Calculated properties

Y2HfAu6 [C2/m, No. 12]; DFT (r2SCAN); intraband plasma frequency: 3.29 eV; Fermi velocity vF (rms): 4.75 ×10⁵ m/s; ρ·λ: 23.5 ×10⁻¹⁶ Ω m²; smallest principal plasma frequency: 2.77 eV; ωp,max: 4.09 eV; best-axis ρλ: 15.9 ×10⁻¹⁶ Ω m²
Ba5In2Sn5 [C2/m]; DFT (r2SCAN); intraband plasma frequency: 1.43 eV; Fermi velocity vF (rms): 4.02 ×10⁵ m/s; ρ·λ: 105 ×10⁻¹⁶ Ω m²; smallest principal plasma frequency: 1.09 eV; ωp,max: 1.74 eV; best-axis ρλ: 79.2 ×10⁻¹⁶ Ω m²